Q: What does r²SCAN give for SrZrSO6 (P312, No. 149) (remark: without LO-TO splitting)?
A: The top optical phonon is 753 cm-1.

Q: What does PET-OMat-S (machine-learned potential) give for Sr2AuSb (P4/mmm, No. 123) (remark: without LO-TO splitting)?
A: The top optical phonon is 136 cm-1.

Q: What does HSEsol+SOC give for LuOsSi3 (I4mm) (remark: without LO-TO splitting)?
A: The top optical phonon is 459 cm-1.

Task: estimate the DFT-LDA result for Rb2SrMgBi2 (P-4m2, No. 115) (on the lattice of Cs2SrMgBi2) (remark: without LO-TO splitting).
Answer: top optical phonon 179 cm-1